Simulation summary

| formula | space group | case | theory | remark | surface formation energy [J/m2] |
|---|---|---|---|---|---|
| Rh₃Al₄ | #166 | (0001) face, 6.7 Å thin film | PBEsol | - | 1.67 |
| ordered Ta₀.₃₇₅Nb₀.₆₂₅ | #123 | (110) face, 6.9 Å thin film | HSE06 | doubtful: it includes the strain energy of another functional's geometry | 2.37 |